Simulation summary

the SnS-type SnGeSeTe monolayer with an upper Ge–Se sublayer and a lower Sn–Te sublayer (optimized from a polar starting geometry) was studied in r²SCAN (remark: not checked against measurements; another form is lower than the polar one), where its effective charge of a metal atom over its polar displacement equals 4.5 e.